DFT results

With r²SCAN+rVV10, we obtain for tris(acetylacetonato)ruthenium adsorbed on bare W(110) (1.48 nm² cell) (remark: crowded by its periodic images; the adsorbed molecule has a nearly broken bond) a closest O···W contact, O of the molecule to W of the surface of 1.99 angstrom, a closest Ru···W contact, Ru of the molecule to W of the surface of 2.65 angstrom, a closest C···W contact, C of the molecule to W of the surface of 2.25 angstrom, a relative lengthening of the molecule's most elongated Ru-O bond upon adsorption of 110 % and a sum of the Bader net atomic charges over the adsorbed molecule of -3.24 e.